{"formula": "a free-standing (111) film of 6 cation layers cut from polar orthorhombic (Pca21) ZrO2", "case": "polar axis c, with 1 × (OH⁻ added on the positive face and H⁺ added on the negative face), doped with 2 La for Zr and 1 O vacancy per 46 Å² cell, dopants in the outermost cation layer at the polarization's positive face", "xc": "LDA on r2SCAN+rVV10 geometries", "remark": "the same calculation in r2SCAN+rVV10 missed its lab check; the doped film is only metastable with the dopants in the middle", "segregation energy, E(La at site) − E(La at slab centre) [eV per La]": -1.421}
{"formula": "unsupported 6-cation-layer Hf0.5Zr0.5O2 (101) slab cleaved from the tetragonal P42/nmc phase", "case": "indexed on a 3.6 × 3.6 × 5.2 Å cell, Hf and Zr in alternate planes, bare, doped with 1 La for Hf and 1 F for O per 45 Å² cell, dopants in the outermost cation layer", "xc": "r2SCAN+rVV10", "remark": "this method missed its lab check; the doped film is only metastable; the doped film is only metastable with the dopants in the middle", "segregation energy, E(La at site) − E(La at slab centre) [eV per La]": -2.124}